SeS in P4/mmm; PBEsol; density of states within about 0.4 eV of the Fermi energy 0.498 states/eV per atom
In5GaN3As3 in P31m; r2SCAN+D3(BJ); density of states within about 0.4 eV of the Fermi energy 0.172 states/eV per atom
IrPtNi2Si4 in Pm, Ag substituting for Ni (site 2 of 2), 1 in 8; LDA; density of states within about 0.4 eV of the Fermi energy 0.279 states/eV per atom
NbVN2 in P-6; PBEsol; density of states within about 0.4 eV of the Fermi energy 0.240 states/eV per atom